rhombohedral Na2Sr6BiSbO12 (R-3)
functional: B3LYP
calculated bandgap: 3.82 eV